{"formula": "(101)-oriented alpha-cristobalite SiO2 with 4.9 Q3 Si-OH surface sites per nm²", "case": "band of the O-H stretch of OH bonded to Hf and Si (one mode per cell) at the reacting site before the step O-Hf(OMe)3* → O-HfH(OMe)2* + H2C=O (earlier: Hf(OMe)4 monomer binds at O-H and loses OMe as MeOH), 1.6 nm² per periodic cell", "xc": "GGA-PBEsol", "remark": "not checked against measurements; rough, from few k-points", "absolute IR intensity A per cell (E ∥ surface, both directions summed) [km/mol]": 190}